Computed values

cubic PuAl₃, +4.5% biaxial strain in the (001) plane, other dimensions held by WC -> net moment 0.0 μB/atom
Nb₃Ru₂Mo₃ (No. 71) by r2SCAN+rVV10 -> density of states within about 0.2 eV of the Fermi level 0.986 states/eV per atom
MoWIr6Ge8 (R3), at 4 GPa by r2SCAN meta-GGA -> density of states within about 0.4 eV of the Fermi level 0.440 states/eV per atom
InAlWO₆ (No. 163), -2.4% biaxial strain in the (11-20) plane by DFT (PBEsol) (remark: doubtful) -> hole mass (harmonic mean over directions) 1.612 m_e
Zr₃CP (No. 63) by DFT (PBEsol) -> density of states within about 0.2 eV of the Fermi level 0.413 states/eV per atom, shear modulus (Hill average) 104.9 GPa, Young's modulus (Hill average) 261.2 GPa, Poisson's ratio (Hill average) 0.245, longitudinal speed of sound in a polycrystal 6.917 km/s, transverse speed of sound in a polycrystal 4.017 km/s
BeCu₂SiTeSe₃ (No. 6) by PET-OMat-S (machine-learned potential) -> bulk modulus 56 GPa
HfSn₄Se₁₀ (No. 164) by rev-vdW-DF2 -> hole mass (harmonic mean over directions) 0.589 m_e
NbZrN₂ (No. 187), on the lattice of HfZrN2 by DFT (PBEsol) -> density of states within about 0.2 eV of the Fermi level 0.493 states/eV per atom
Pt₅SSe₄Te₅ (No. 156) by DFT-LDA (remark: doubtful: it includes the strain energy of another functional's geometry) -> energy of formation -0.3 eV/atom
SrCaNi2Al6 (Amm2) by DFT-LDA (remark: doubtful: it includes the strain energy of another functional's geometry) -> energy of formation -0.4 eV/atom
Ag4Au5Mn (P2/m) by PET-OMat-S (machine-learned potential) (remark: not the ground state; without LO-TO splitting) -> top optical phonon 185 cm-1
Mn₃Ge (No. 139) by vdW-DF-cx -> net moment 0.2 μB/atom; vs experimental value: saturation moment per atom = 0.23 μB (D0_22, 298 K, composition Mn3.4Ge)
CdTeMoO₆ (No. 18), on the lattice of CoTeMoO6 by GW (G₀W₀@r2SCAN) -> computed band gap 4.5 eV; vs experimental value: unstrained CdTeMoO6 (tetragonal, P-421m): band gap = 3.59 eV
yttrium sulfide (No. 70) by HSE06 hybrid DFT -> computed smallest direct gap 2.807 eV; vs experimental value: Y2S3 (monoclinic, P21/m): band gap = 2.58 eV
potassium chromite (No. 12) by r2SCAN meta-GGA -> largest spin moment on one atom 2.830 μB
In3Ga3P5As (P3m1) by HSE06@PBE -> computed band gap 1.3 eV